DFT results

AuAlSn (P4/nmm) | r2SCAN | imaginary part of the interband dielectric function at 0.5 eV: 41 | imaginary part of the interband dielectric function at 0.75 eV: 48 | imaginary part of the interband dielectric function at 1 eV: 38 | imaginary part of the interband dielectric function at 1.25 eV: 38 | imaginary part of the interband dielectric function at 1.5 eV: 35 | imaginary part of the interband dielectric function at 2 eV: 28
AgIn5Te8 (F-43m) | r²SCAN+rVV10 | imaginary part of the interband dielectric function at 0.5 eV: 2.1 | imaginary part of the interband dielectric function at 0.75 eV: 1.9 | imaginary part of the interband dielectric function at 1 eV: 3.1 | imaginary part of the interband dielectric function at 1.25 eV: 4.0 | imaginary part of the interband dielectric function at 1.5 eV: 4.3 | imaginary part of the interband dielectric function at 2 eV: 5.5
Y3AgIn2 (P4/mmm) | r2SCAN | imaginary part of the interband dielectric function at 3 eV: 10 | imaginary part of the interband dielectric function at 5 eV: 5.3
Y3RhAg (C2/m) | r2SCAN | imaginary part of the interband dielectric function at 0.5 eV: 68 | imaginary part of the interband dielectric function at 0.75 eV: 47 | imaginary part of the interband dielectric function at 1 eV: 35 | imaginary part of the interband dielectric function at 1.25 eV: 29 | imaginary part of the interband dielectric function at 1.5 eV: 24 | imaginary part of the interband dielectric function at 2 eV: 13
Nb2GaAl (P21/m) | r2SCAN | imaginary part of the interband dielectric function at 0.5 eV: 51 | imaginary part of the interband dielectric function at 0.75 eV: 44 | imaginary part of the interband dielectric function at 1 eV: 34 | imaginary part of the interband dielectric function at 1.25 eV: 30 | imaginary part of the interband dielectric function at 1.5 eV: 26 | imaginary part of the interband dielectric function at 2 eV: 20
Zr2AuGa3 (Cm) | r2SCAN | imaginary part of the interband dielectric function at 3 eV: 16 | imaginary part of the interband dielectric function at 5 eV: 13
Pd12Al3Sb (P4/mmm) | r2SCAN | imaginary part of the interband dielectric function at 3 eV: 13 | imaginary part of the interband dielectric function at 5 eV: 5.9
Sc6AlP2Se3 (C2/m) | r2SCAN | imaginary part of the interband dielectric function at 0.5 eV: 29 | imaginary part of the interband dielectric function at 0.75 eV: 19 | imaginary part of the interband dielectric function at 1 eV: 18 | imaginary part of the interband dielectric function at 1.25 eV: 16 | imaginary part of the interband dielectric function at 1.5 eV: 13 | imaginary part of the interband dielectric function at 2 eV: 9.5
Sr3Cu2Sn7 (Cmmm) | r2SCAN | imaginary part of the interband dielectric function at 3 eV: 13 | imaginary part of the interband dielectric function at 5 eV: 4.9
Sc3CF3 (R-3) | r²SCAN+rVV10 | imaginary part of the interband dielectric function at 3 eV: 3.9 | imaginary part of the interband dielectric function at 5 eV: 4.4
Ti4WPd3 (P4/mmm) | r2SCAN | imaginary part of the interband dielectric function at 0.5 eV: 120 | imaginary part of the interband dielectric function at 0.75 eV: 62 | imaginary part of the interband dielectric function at 1 eV: 38 | imaginary part of the interband dielectric function at 1.25 eV: 29 | imaginary part of the interband dielectric function at 1.5 eV: 23 | imaginary part of the interband dielectric function at 2 eV: 18
Ce2Ni5Zn2 (R-3m) | r2SCAN | imaginary part of the interband dielectric function at 0.5 eV: 94 | imaginary part of the interband dielectric function at 0.75 eV: 59 | imaginary part of the interband dielectric function at 1 eV: 55 | imaginary part of the interband dielectric function at 1.25 eV: 46 | imaginary part of the interband dielectric function at 1.5 eV: 35 | imaginary part of the interband dielectric function at 2 eV: 25